Crystal & Space group & Theory & Remark & Result \\
\hline
vacancy-ordered double perovskite Cs2I6Pd & - & r2SCAN+rVV10 & - & rms displacement along one axis at 298 K (Cs) 0.173 Å; rms displacement along one axis at 298 K (Pd) 0.126 Å; rms displacement along one axis at 298 K (I) 0.168 Å \\
K$_4$Mo$_2$O$_6$S$_2$·3H$_2$O & C2/c & DFT-r2SCAN & - & rms displacement along one axis at 298 K (K) 0.168 Å; rms displacement along one axis at 298 K (Mo) 0.136 Å; rms displacement along one axis at 298 K (O) 0.178 Å; rms displacement along one axis at 298 K (H) 0.217 Å; rms displacement along one axis at 298 K (S) 0.168 Å \\
YIr$_2$Si$_2$ & I4/mmm & DFT-r2SCAN & - & rms displacement along one axis at 298 K (Y) 0.071 Å; rms displacement along one axis at 298 K (Ir) 0.055 Å; rms displacement along one axis at 298 K (Si) 0.062 Å \\
Mn$_3$CrS$_6$ & R$\bar{3}$ & DFT-r2SCAN & - & rms displacement along one axis at 298 K (Mn) 0.092 Å; rms displacement along one axis at 298 K (Cr) 0.094 Å; rms displacement along one axis at 298 K (S) 0.101 Å \\
NaYRuH$_6$ & F$\bar{4}$3m & DFT-r2SCAN & - & rms displacement along one axis at 298 K (Na) 0.103 Å; rms displacement along one axis at 298 K (Y) 0.075 Å; rms displacement along one axis at 298 K (Ru) 0.067 Å; rms displacement along one axis at 298 K (H) 0.153 Å \\
Ba2SrO3 & P-3m1 & DFT-r2SCAN & - & rms displacement along one axis at 298 K (Ba) 0.092 Å; rms displacement along one axis at 298 K (Sr) 0.088 Å; rms displacement along one axis at 298 K (O) 0.106 Å \\
K$_2$CuF$_4$ & Cmce & DFT-r2SCAN & - & rms displacement along one axis at 298 K (K) 0.133 Å; rms displacement along one axis at 298 K (Cu) 0.095 Å; rms displacement along one axis at 298 K (F) 0.141 Å \\
Cu$_2$Ti$_3$O$_8$ & C2/m & DFT-r2SCAN & - & rms displacement along one axis at 298 K (Cu) 0.081 Å; rms displacement along one axis at 298 K (Ti) 0.101 Å; rms displacement along one axis at 298 K (O) 0.076 Å \\
Ba$_7$Bi(BO$_3$)$_6$ & R$\bar{3}$ & DFT-r2SCAN & - & rms displacement along one axis at 298 K (Ba) 0.105 Å; rms displacement along one axis at 298 K (Bi) 0.086 Å; rms displacement along one axis at 298 K (B) 0.095 Å; rms displacement along one axis at 298 K (O) 0.119 Å \\
KYbSiS$_4$ & P2$_1$ & DFT-r2SCAN & - & rms displacement along one axis at 298 K (K) 0.171 Å; rms displacement along one axis at 298 K (Yb) 0.105 Å; rms displacement along one axis at 298 K (Si) 0.102 Å; rms displacement along one axis at 298 K (S) 0.116 Å \\
Zn3Ti2O7 & Cmc21 & DFT-r2SCAN & - & rms displacement along one axis at 298 K (Zn) 0.089 Å; rms displacement along one axis at 298 K (Ti) 0.072 Å; rms displacement along one axis at 298 K (O) 0.080 Å \\
Fe2Sn(PO4)3 & R-3c & r2SCAN+U & Force constants that were fitted to randomly displaced supercells do give a clearly imaginary mode, which these waves may have missed & rms displacement along one axis at 298 K (Fe) 0.075 Å; rms displacement along one axis at 298 K (Sn) 0.086 Å; rms displacement along one axis at 298 K (P) 0.071 Å; rms displacement along one axis at 298 K (O) 0.108 Å \\